Simulation summary

Q: What does r2SCAN give for Al incorporated on the Si sublattice (site 2 of 2) in 4H-silicon carbide (1 in 16)?
A: The energy of substitution is 1.7 eV.